Simulation summary

Formula  Space group  Functional  Result
orthorhombic Nb2BN  Cmcm, orthorhombic  GGA-PBE  mean atomic volume 11.1 Å3/atom
monoclinic Rb2BaVI6  P21/c, monoclinic  GGA-PBE  E_form -1.25 eV atom⁻¹
tetragonal Cs2Tl2Pb  I4/m, tetragonal  GGA-PBE  magnetic moment 0.00 μB per atom
infinite-layer LaNiO2  -  r2SCAN+U+rVV10  magnetic moment 0.00 μB per atom
orthorhombic Cs4Cu3F8  Immm, orthorhombic  GGA-PBE  mass density 4.02 g/cc; formation energy ΔE_cp relative to the most competing phases 71 meV/atom; atomization energy per atom 3.56 eV atom⁻¹
hexagonal UPt3Be2  P6/mmm, hexagonal  GGA-PBE  E_form -0.67 eV atom⁻¹
triclinic K9(CN2)4(N3)  P-1, triclinic  HSE  calculated band-gap energy 3.98 eV
TiVNi2Si2  P21/m  r²SCAN  largest site-resolved magnetic moment 1.15 Bohr magnetons; saturation magnetization 0.00 T; absolute value of the spin polarization at E_F 0.0 %; energy of the lowest non-ferromagnetic order relative to the ferromagnetic state -27 meV per magnetic atom
tetragonal NaMn2AsTe  P4mm, tetragonal  HSE  mean atomic volume 28.0 Å3/atom
orthorhombic BaTe2O6  Cmcm, orthorhombic  r2SCAN+rVV10  mean atomic volume 14.5 Å3/atom
monoclinic Ti7O9  C2/m, monoclinic  r²SCAN  largest site-resolved magnetic moment 0.49 Bohr magnetons; saturation magnetization 0.00 T; absolute value of the spin polarization at E_F 0.0 %
orthorhombic Bi2SiO5  Cmc21, orthorhombic  r2SCAN+rVV10  rigidity modulus 53 GPa; Young's modulus E 133 GPa